First-principles data

crystal  method  remark  result
PdTe2/Ge(001) interface  r²SCAN  -  interface energy per unit area 0.68 J/m²
HfO2(001) (Pbca) covered by CuTe(001)  r2SCAN+rVV10  -  shortest interatomic distance across the interface 3.17 Å; interface dipole -0.41 eV
CrB/c-BN(110) interface  r²SCAN  -  interface energy per unit area 4.99 J/m²
orthorhombic BaTiO3(010) covered by Pd2B(010)  r2SCAN+rVV10  this method failed a lab check: work of separation  ideal work of separation (W_sep) 1.31 J/m²